Simulation summary

3C-SiC (F-43m) with Ga on 6.25% of the Si sites (3.0×10²¹ cm⁻³), periodic array of neutral dopants, at the undoped r2SCAN lattice, no spin-orbit coupling; HSE06 on r2SCAN geometries (remark: not checked against measurements); height of the valence-band maximum (VBM) above the Fermi energy: 0.232 eV; conduction band minimum relative to the Fermi level: 2.365 eV
amorphous InGaZnO4, Ga atom (bonded to 4 O; 2.80 Å from the defect) at an O vacancy (charge +2; the missing O was bonded to 1 In, 2 Ga and 1 Zn; nearest metals Ga at 2.3 Å, In at 2.4 Å, Ga at 2.5 Å, Ga at 2.8 Å and Zn at 2.9 Å); HSE06 on r2SCAN geometries (remark: such values missed their lab check; a learned potential made the glass); ⁷¹Ga NMR quadrupolar coupling parameter C_Q: 13.5 MHz
a-HfO2 with an OH site density of 6.7 sites/nm², reaction C5H13O3Si* + H2O → C5H14O3Si + OH* at a full inhibitor layer of trimethoxy(propyl)silane (bound by Si(nPr)(OMe)3 + H* → SiC5H13O2* + CH4O; 2.5 per nm²), in-plane cell area 1.19 nm², pressure of the gas 10 Pa; transition-state theory on ωB97M-V//r2SCAN+rVV10 (remark: r2SCAN+rVV10 missed its lab check on layers' densities and losses; one patch of a glass that a learned potential made); Arrhenius E_a of the reaction from the adsorbed state at 250 °C: 0.88 eV; common logarithm of the forward reaction rate coefficient (per second, from the adsorbed state) at 250 °C: 3.4; log10 of the rate constant of the reverse reaction in s⁻¹ at 250 °C: 10.2; E_a for desorption of the gaseous product (Arrhenius, 250 °C): 0.90 eV; common logarithm of k_des in s⁻¹ for the volatile product at 250 °C: 12.5; log10 of the reactive sticking coefficient at 250 °C: -6.9
a-Al2O3 with an OH site density of 7.2 sites/nm², reaction O-H* + WOCl4 → O-WOCl3* + HCl, in-plane cell area 1.11 nm², pressure of the gas 10 Pa; transition-state theory on ωB97M-V//r2SCAN+rVV10 (remark: r2SCAN+rVV10 missed its lab check on sticking probabilities; a higher saddle may lie on the way; one patch of a glass that a learned potential made; other bonds change too; the slab has a lower form); log10 of the rate constant of the reverse reaction in s⁻¹ at 250 °C: 6.4; log10 of the reactive sticking coefficient at 250 °C: 0.0
bare TiN(100), reaction [C4H10O3P]* + Ru(chd)(CO)3 → [C4H10O3P]Ru(chd)(CO)2* + CO (Ru(chd)(CO)3 = tricarbonyl(1,3-cyclohexadiene)ruthenium) at a full inhibitor layer of butylphosphonic acid (bound by BuPO3H2 → PC4H10O3* + ½ H2; 5.6 per nm²), less one molecule per cell,, 1.78 nm² cell, gas at 10 Pa; transition-state theory on rev-vdW-DF2//r2SCAN+rVV10 (remark: not checked against measurements; from a constrained structure, not a true saddle; with estimated vibrations); common logarithm of the forward reaction rate coefficient (per second, from the adsorbed state) at 250 °C: -32.8
TaC [Fm-3m], platinum incorporated on the tantalum sublattice, chemical potentials bounded by the elemental phases or spontaneous vacancy formation, competing compounds not considered; r2SCAN (remark: not checked against measurements); E_sol(Pt), Ta-rich, μ_Pt = E_bulk(Pt): 4.53 eV; E_sol(Pt), C-rich, μ_Pt = E_bulk(Pt): 3.90 eV
amorphous In-Ga-Zn oxide (In:Ga:Zn = 1:2:1), O atom (bonded to 1 In, 2 Ga and 1 Zn; 2.72 Å from the defect) at interstitial H (charge -1; as a hydroxyl; nearest metals In at 2.5 Å, In at 2.6 Å, In at 2.6 Å, Ga at 2.9 Å and In at 3.0 Å); r2SCAN (remark: such values missed their lab check; a learned potential made the glass; it may ionize in a larger cell; metals trap two of the electrons, and in HSE06 such forms are almost never as stable as charge +1; includes a lasting rearrangement of the glass); C_Q (e²qQ/h) of ¹⁷O: 3.22 MHz; η_Q: 0.68
pseudomorphic GaP on Si(001), P atom (bonded to 1 Si at 2.30 Å and 3 Ga at 2.36 to 2.41 Å; 1.3 Å into the GaP from the interface) in a stack; PBEsol ΔSCF on HSE06 geometries (remark: atoms' shifts narrowly missed their lab check; one small model of the interface); ΔE_B(P 2p) referenced to the average line position inside the GaP: 0.13 eV; P 2p XPS shift (initial-state part, referenced to the average peak position inside the GaP): 0.14 eV; final-state contribution to the P 2p core-level shift relative to the mean line inside the GaP: -0.01 eV
freestanding (001)-oriented Hf0.5Zr0.5O2 thin film 2 cation layers thick, cut from the ferroelectric orthorhombic Pca2_1 phase, bare slab with optimized in-plane lattice, c as the polar axis, Hf planes alternating with Zr planes, areas and positive/negative faces defined as cut; HSE06 on r2SCAN+rVV10 geometries (remark: not checked against measurements; the film left that phase as it relaxed, and what it became depends on the search; the k-mesh can miss a band edge); ionisation energy of the positively polarised face: 9.44 eV; IP (P⁻ surface): 9.44 eV; EA of the positively polarized surface: 2.97 eV; electron affinity (EA) on the face with negative polarisation charge: 2.97 eV; calculated electronic band gap (counting any surface states): 6.47 eV
gas-phase bond fission of TeCl(NCO) yielding Te(NCO) + Cl; B2GP-PLYP-D3(BJ)//ωB97X-D3(BJ) (remark: not checked against measurements); BDE(0 K): 2.48 eV
gas-phase dissociative electron attachment e⁻ + Ru(PhEt)(cod) → Ru(PhEt)⁻ + cod, PhEt: ethylbenzene, cod: 1,5-cyclooctadiene; B2GP-PLYP-D3(BJ)//ωB97X-D3(BJ) (remark: not checked against measurements); reaction threshold energy from thermochemistry at 0 K: 3.76 eV
bulk LaF3 [P-3c1], etch reaction LaF3(s) + HI(g) → LaF2I(g) + HF(g); rev-vdW-DF2//r2SCAN+rVV10 (remark: only r2SCAN+rVV10 has a lab check's verdict); net reaction energy per atom removed: 4.02 eV
a 6-atom Ru cluster on bare TiC(100), unreacted with the surface; RPBE (remark: the same calculation in r2SCAN+rVV10 missed its lab check); energy of the heaped or upright form less the flat-lying form: 1.81 eV
gaseous WCl3(NH2), name: amidotrichlorotungsten; binary-encounter-Bethe (BEB) theory on Hartree-Fock orbitals with an ωB97M-V threshold (remark: not checked against measurements; Hartree-Fock's electronic state may differ from DFT's); rate coefficient for ionization by electron impact (Maxwell–Boltzmann distribution, k_BT_e = 2 eV): 3.8e-16 m³/s; rate coefficient for ionization by electron impact (Maxwell–Boltzmann distribution, k_BT_e = 3 eV): 3e-15 m³/s; rate coefficient for ionization by electron impact (Maxwell–Boltzmann distribution, k_BT_e = 5 eV): 2e-14 m³/s; rate coefficient for ionization by electron impact (Maxwell–Boltzmann distribution, k_BT_e = 10 eV): 1.1e-13 m³/s
HBr on the bare copper (111) surface, coverage 1.14 per nm², reacted: split into Br (on Cu) and H (on Cu), 1 Br-H bond opened; RPBE (remark: the same calculation in r2SCAN+rVV10 missed its lab check; other products may be lower); energy of reactive adsorption from the gas phase, negative for exothermic adsorption: -1.09 eV
gas-phase reaction B(NEtMe)3 + NH3 → B(NH2)(NEtMe)2 + HNEtMe; CCSD(T)//PBE0-D3(BJ) (remark: not checked against measurements); molar enthalpy of reaction, Δ_rH_m, at 298 K: 2.3 kJ mol⁻¹
Ru [Fm-3m], tensile loading in the [111] direction, uniaxial stress state; r2SCAN (remark: past the first instability in r2SCAN); interatomic distance for the most elongated Ru–Ru neighbor pair under 20% tensile strain: 3.023 Å; interatomic distance for the most elongated Ru–Ru neighbor pair under 22.5% tensile strain: 3.068 Å; interatomic distance for the most elongated Ru–Ru neighbor pair under 25% tensile strain: 3.114 Å
zincblende InP [F-43m], iron incorporated on the indium sublattice, defect conc. 1E20/cm³, zero charge, 5 unpaired e⁻; HSE06 (partly with r2SCAN force constants) + T-matrix and Boltzmann transport (remark: the same calculation in r2SCAN missed its lab check; leaves out scattering by the defect's spin or reorientation); average inverse relaxation time for phonon-defect scattering at 0.5 THz (force-constant change ΔK only): 0.011 ns⁻¹; average inverse relaxation time for phonon-defect scattering at 1 THz (force-constant change ΔK only): 0.24 ns⁻¹; average inverse relaxation time for phonon-defect scattering at 1.5 THz (force-constant change ΔK only): 1.6 ns⁻¹; average inverse relaxation time for phonon-defect scattering at 2 THz (force-constant change ΔK only): 11 ns⁻¹; average inverse relaxation time for phonon-defect scattering at 3 THz (force-constant change ΔK only): 4.9 ns⁻¹
amorphous indium gallium zinc oxide with an atomic ratio of In:Ga:Zn = 1:3:2, Ga atom (neighbours O at 1.79, 1.82 and 1.84 Å; nearest metal Ga at 2.67 Å; 1.87 Å from the defect) at an O vacancy (charge +1; the missing O was bonded to 2 Ga and 1 Zn; nearest metals Ga at 1.9 Å, Ga at 1.9 Å, Zn at 2.8 Å, Ga at 3.2 Å and Ga at 3.3 Å); LAK on r2SCAN geometries (remark: a learned potential made the glass; this form is never the stable one in HSE06); spin-up minus spin-down s-electron count in the atomic PAW sphere: 0.033 electrons; atomic p spin population (PAW sphere): 0.074 electrons; net spin of d character in the atom's projector augmented-wave sphere: 0.018 electrons
SiO2 (amorphous, 4.1 surface OH per nm²), Al atom (in C2H6Al; bonded to 2 C, and to 2 O of the surface) of reacted AlMe3 (split into C2H6Al (on O) and CH3 (on Si)), adsorbate coverage of 0.69 per nm²; r2SCAN on r2SCAN+rVV10 geometries (remark: one small patch, and a learned potential made the glass; the surface is metastable, as it has a lower form; other products may be lower); ground-state QTAIM charge of Al: 2.36 e; Bader charge of Al with the core hole (hole charge included): 2.56 e; adsorbate Bader electron gain in the core-hole state (overstates charge transfer): 0.22
Ge [Fd-3m], interstitial hydrogen atom at a 90° Shockley partial dislocation, Burgers vector 1/6⟨112⟩, line along ⟨110⟩, glide plane (111), core structure: glide set, with the double-period reconstruction, one defect per 16.1 Å of line; r2SCAN (remark: this method missed its lab check in Si); defect–dislocation interaction energy at E_F = E_g/2 above the VBM, attraction counted as positive, charge -1 at the core and +1 in bulk: 0.53 eV; defect–dislocation interaction energy at defect charge q = +1, with attraction counted as positive: 0.49 eV; defect–dislocation interaction energy at defect charge q = -1, with attraction counted as positive: 0.76 eV
β-Si3N4(0001) with 6.0 NH2 and 6.0 NH per nm², Zr atom (in C9H17N2Zr; bonded to 2 N and 5 C, and to N of the surface) of the adsorbed product of the step N-H* + ZrCp(NMe2)3 → N-Zr(C5H5)(NMe2)2* + HNMe2, coverage 0.67 per nm²; r2SCAN+rVV10 (remark: the product may have lower forms); shortest Zr–N bond: 2.04 Å; d_max(Zr–N): 2.10 Å; shortest Zr–C bond: 2.51 Å; d_max(Zr–C): 2.57 Å; Zr–N bond length to the surface: 2.11 Å; z coordinate relative to the highest non-hydrogen atom of the slab without adsorbate: 2.2 Å
conversion of [Pb(OH)2(H2O)2] to [Pb(OH)3]⁻ in water by H⁺ dissociation coupled with H2O elimination; ωB97M-V/SMD//B3LYP-D4 with 12 explicit outer waters plus a DLPNO-CCSD(T) correction found without them (remark: the same calculation in ωB97M-V/SMD missed its lab check; the method's mean absolute error on like measurements is 1.9 log units); acid dissociation constant (pKa) at 25 °C: 11.9
substitutional Cl on the O site in amorphous In-Zn-O (In:Zn = 1:2), on a fourfold-coordinated O site with Zn (1.96, 2.03 Å) and In (2.06, 2.46 Å) neighbors in the defect-free host; r2SCAN (remark: a learned potential made the glass; not checked against measurements; one site in one model; a lower form of another sort isn't counted); ΔE_rxn of O vacancy filling (½Cl2 reference, charge 0 → +1, E_F = E_C, negative when favored): -1.82 eV; ΔE_rxn of O vacancy filling (½Cl2 reference, charge +2 → +1, E_F = E_C, negative when favored): -3.43 eV
activated complex in the gas-phase abstraction reaction of SiHF3 with atomic hydrogen that yields SiF3 and H2, along the doublet reaction coordinate; ωB97X-D3(BJ); interatomic distance R(Si-H) of the cleaving bond: 1.65 Å; Mayer bond order of the scissile silicon–hydrogen bond: 0.64; length of the forming H–H bond: 1.04 Å; MBO of the forming H–H bond: 0.33
O adatom on clean InAs(110), 0.64 adsorbates per nm²; rev-vdW-DF2//r2SCAN+rVV10 (remark: the same calculation in r2SCAN+rVV10 missed its lab check; a bond of the surface opens); E_ads (negative for stable adsorption): -4.39 eV; adsorption energy using one-half the total energy of free O2 as the zero: -1.31 eV
amorphous In-Ga-Zn oxide (In:Ga:Zn = 1:1:2), Zn atom (bonded to 3 O; to 4 O without the defect; 3.16 Å from the defect) at interstitial H (charge +1; as a hydroxyl; nearest metals Zn at 2.3 Å, In at 2.5 Å, Zn at 2.6 Å, In at 2.7 Å and Zn at 3.2 Å); r2SCAN (remark: such values missed their lab check; a learned potential made the glass); electric quadrupole interaction constant C_Q(⁶⁷Zn): 55.0 MHz; η_Q: 0.50
amorphous In-Ga-Zn oxide (In:Ga:Zn = 4:2:3), Zn atom (bonded to 4 O; to 5 O without the defect; 2.33 Å from the defect) at an O vacancy holding one H (charge -1; as H on metal; the missing O was bonded to 1 In, 1 Ga and 2 Zn; nearest metals Zn at 1.6 Å, In at 2.0 Å, In at 2.2 Å, Zn at 2.3 Å and Ga at 3.0 Å); LAK on r2SCAN geometries (remark: such values missed their lab check; a learned potential made the glass; it may ionize in a larger cell; metals trap two of the electrons, and in HSE06 such forms are almost never as stable as charge +1); electric quadrupole interaction constant C_Q(⁶⁷Zn): 16.2 MHz
the first intermediate in the aqueous cleavage of the Ge-Sn bond of Ge(OH)3-SnH3 (a cluster model of GeSn) by F⁻, 3 further explicit waters, etchant at 1 mol/L, associative path; at this point: adduct; ωB97M-V/SMD//B3LYP-D4; Wiberg bond index of the Ge–Sn bond to the leaving group: 0.87; charge of the central Ge in Knizia's intrinsic atomic orbital scheme: 1.29 e; IAO atomic charge on the departing Sn atom: 0.52 e; new-bond Ge–F Wiberg index: 0.38
5-layer stack of WS2 in AbA BaB CbC BaB AbA stacking, stacking order: bottom → top, anions: uppercase; r2SCAN+rVV10 (remark: not checked against measurements); mean on-site electrostatic potential of layer 5 with respect to that of layer 4 (layers labeled from the bottom): -7.5 mV; sheet density of electrons donated by layer 4 to layer 5 above: 0.05 ×10¹² cm⁻²
gaseous Se(NH2)2⁻, doublet, anion of: diamidoselenium; ωB97X-D3(BJ) (remark: the ion is at best metastable); distance from central Se to ligand N: 2.085 Å; nitrogen–selenium–nitrogen angle: 150 degrees
gas-phase reaction HfCpCl3 + Si(OH)(CH3)(OSiH3)2 → Hf(OSi(CH3)(OSiH3)2)CpCl2 + HCl, second reactant: a molecular model of a silanol beside a methyl; surface modeled: a low-k organosilicate; transition-state theory with Eckart tunneling on PBE0-D3(BJ)//ωB97X-D3(BJ) (remark: not checked against measurements; overstated, as the saddle lies below the reactants); log10 of the bimolecular rate constant in cm³/(molecule·s) at 100 °C (high-pressure limit): -17.0; log10 of the bimolecular rate constant in cm³/(molecule·s) at 200 °C (high-pressure limit): -17.2; log10 of the bimolecular rate constant in cm³/(molecule·s) at 300 °C (high-pressure limit): -17.3; log10 of the bimolecular rate constant in cm³/(molecule·s) at 400 °C (high-pressure limit): -17.3